vdW-DF3-opt1 gives BaAuZn2Ga (Imm2) (remark: doubtful: it includes the strain energy of another functional's geometry) a heat of formation of -0.41 eV per atom. mBEEF predicts that V4InC2Sb (P-6m2) (remark: doubtful: it includes the strain energy of another functional's geometry) has a heat of formation of -0.36 eV per atom. HSE06 predicts that ZrHfCa2Ge2O10 (P-1) has a heat of formation of -2.86 eV per atom. r2SCAN gives AlHfZn4 intermetallic (P6/mmm) a heat of formation of -0.19 eV per atom. vdW-DF3-opt1 predicts that Pt2S2ClF3 (P1) has a heat of formation of -0.95 eV per atom. r2SCAN+D3(BJ) gives VPtTe3S (P3m1) a heat of formation of -0.54 eV per atom. PBEsol predicts that Al4GaP4Sb (R3m) has a heat of formation of -0.40 eV per atom. PBEsol predicts that InAgTe2O8 (C2/m) has a heat of formation of -0.87 eV per atom. PET-OMat-S (machine-learned potential) gives ScAgCuIn (F-43m) a heat of formation of -0.29 eV per atom. AM05 predicts that MnPtNi4 intermetallic (Cmmm) (remark: doubtful: it includes the strain energy of another functional's geometry) has a heat of formation of -0.10 eV per atom. SCAN gives SiSn (P-4m2) (remark: doubtful: it includes the strain energy of another functional's geometry) a heat of formation of 0.18 eV per atom. PBEsol gives LaAu3B (Pm-3m) a heat of formation of -0.27 eV per atom. r2SCAN gives the hafnium niobium titanium carbide HfNb2TiC4 (P2/m) a heat of formation of -0.90 eV per atom. PBEsol predicts that SrZnO2 (R-3m) has a heat of formation of -2.04 eV per atom. PET-MAD-S 1.6 (machine-learned potential) gives Sr3NF3 (Pm-3m) a heat of formation of -2.97 eV per atom. r2SCAN predicts that Sc3Zr2TiCo6 (Cmmm) (remark: doubtful) has a heat of formation of -0.37 eV per atom. PET-OMAD-S+D3(BJ) (machine-learned potential) gives Mg2SnGeN4 (Pc) a heat of formation of -0.67 eV per atom. HSE06 predicts that TaWCoRu5 intermetallic (Immm) has a heat of formation of -0.03 eV per atom. MACE-MPA-0 (machine-learned potential) gives CuK4RbO2Te (P4/mmm) a heat of formation of -1.14 eV per atom. PBEsol gives the lead tin selenide Pb7SnSe8 (P4/mmm) a heat of formation of -0.52 eV per atom. HSE06 predicts that the rubidium lanthanum bismuth telluride Rb2LaBiTe4 (P2/m) has a heat of formation of -1.18 eV per atom. HSE06 predicts that the cesium potassium sodium sulfide CsKNa2S2 (P4mm) has a heat of formation of -1.14 eV per atom. r2SCAN predicts that RbK2TlI4 (P2/m) has a heat of formation of -1.59 eV per atom. optB88-vdW predicts that the cesium potassium cadmium phosphide Cs2K2CdP2 (R-3m) has a heat of formation of -0.52 eV per atom.